First-principles data

formula	space group	system	functional	remark	result	measured
Hf2Zr4RuSn2	Amm2	-	WC	-	computed band gap Eg 0.00 eV	-
PbZrN2	R-3m	-	DFT-PBEsol	doubtful: two programs disagree under PBEsol	lowest zone-center optical phonon frequency (negative if imaginary) -72.60 cm^-1	-
Sn3Si2GeN8	Cm	5 GPa	DFT-r2SCAN	-	distance from germanium to the furthest atom in its first coordination sphere 2.118 Å; ΔV/V0 -2.089 %	-
Mo7Ru	Im-3m	-	DFT (LDA)	-	ΔEf 0.07 eV per atom	-
Cu2ZnSnSe4	I-42m	-	DFT-r2SCAN	-	a 5.690 Å; cell length c 11.42 Å; density ρ 5.632 g/cm^3; average nearest-neighbor distance ⟨dNN⟩ 2.439 Å	a = 5.681, c = 11.34 Å (stannite, 300 K), density 5.67 g/cm³ (stannite, 298 K)
PbZnTe2	P4/mmm	-	N12-SX	-	D(E) averaged from about 0.2 eV below to about 0.2 eV above EF 0.215 states/eV per atom; avg. Fermi velocity vF 7.117 10⁵ m/s	-
Co2N	Pbcn	-	r2SCAN+rVV10	-	D(E) averaged from about 0.4 eV below to about 0.4 eV above EF 0.925 states/eV per atom	-
Bi3InS6	Cmc2_1	-	HSEsol	-	computed minimum vertical band gap 2.208 eV	-